Calculations on C15 LaOs2 (Fd-3m) with PET-MAD-S 1.6 (machine-learned potential) yield a bulk modulus B0 of 146 GPa. Calculations on Ag4Mg6SrBa (Pmma, no. 51) (2 + 2 superlattice) with r2SCAN yield a density ρ of 4.487 g/cm3, a mean nearest-neighbor separation of 2.989 Å, a unit-cell edge length a of 10.55 Å, a unit-cell edge length b of 4.601 Å, a lattice constant c of 12.23 Å and an average nearest-neighbor distance around Sr (CN = 18) of 3.689 Å. Calculations on ZnIrTiMg (F-43m, no. 216) with LAK yield a density of electronic states g(E) within roughly 0.4 eV on either side of the Fermi level of 0.597 states/eV per atom. With r2SCAN, we obtain for CdMgAt4 (P2221, no. 17) (2 + 2 superlattice) a mean atomic volume of 46 Å³/atom.